First-principles data

When bis(cyclopentadienyl)dimethylhafnium adsorbed on a full inhibitor layer of acetic acid (bound by AcOH + OH* → C2H3O2* + H2O; 3.4 per nm²) on amorphous SiO2 with 4.1 OH per nm² (1.45 nm² cell) is calculated with transition-state theory on rev-vdW-DF2//r²SCAN+rVV10 (remark: not checked against measurements; one patch of a glass that a learned potential made; the slab has a lower form; with estimated vibrations), the Arrhenius activation energy for molecular desorption (250 °C) is 0.58 eV, the log10 of the molecular desorption rate constant in s⁻¹ at 150 °C is 10.9, the log10 of the molecular desorption rate constant in s⁻¹ at 250 °C is 12.2 and the log10 of the molecular desorption rate constant in s⁻¹ at 350 °C is 13.1.